First-principles data

K2PtC2 (P-3m1), (11-20) surface, 5.1 Å film by vdW-DF-C09 (remark: doubtful) => calculated min. direct gap 1.189 eV
sodium niobate (NaNbO3), film with its surfaces parallel to the (10-11) planes, thickness ≈ 9 Å, Se substituted for the outermost O by HSE06@PBE => calculated min. direct gap 3.851 eV